Computed values

formula	system	functional	remark	reaction energy of filling the O vacancy (negative if favourable) (from ½F2, charge 0 when empty and +1 when filled, Fermi level at the conduction band minimum) [eV]	reaction energy of filling the O vacancy (negative if favourable) (from ½F2, charge +2 when empty and +1 when filled, Fermi level at the conduction band minimum) [eV]
substitutional F at the O site in low-density amorphous InGaZnO<sub>4</sub> (ρ = 5.53 g/cm³)	parent site O, CN = 4: Ga (1.91 Å), Zn (2.01, 2.03, 2.19 Å)	DFT (r2SCAN)	a learned potential made the glass; not checked against measurements; one site in one model	-5.17	-4.60